We ran r²SCAN+rVV10 on Hf₀.₂₅Zr₀.₇₅O₂:Si (Pca2₁, Si on 6.25% of cation sites) (no applied stress, one SQS realization with cell contents Zr₂₃Hf₇Si₂O₆₄) (remark: a more distorted form of the stress-free polar phase is lower) and found that its Bader charge of Si (average) is 3.30 e, its Bader charge of Zr (average) is 2.69 e, its Bader charge of Hf (average) is 2.73 e and its Bader charge of O (average) is -1.37 e.
When antipolar orthorhombic (Pbca) Hf0.5Zr0.5O2 with Si on 3.12% of the cation sites and Ce on 3.12% of the cation sites (stress-free, one quasi-random Hf15Zr15SiCeO64 cell) is calculated with r²SCAN+rVV10, the Bader charge of Si (average) is 3.27 e, the Bader charge of Hf (average) is 2.73 e, the Bader charge of Zr (average) is 2.69 e, the Bader charge of Ce (average) is 2.41 e and the Bader charge of O (average) is -1.36 e.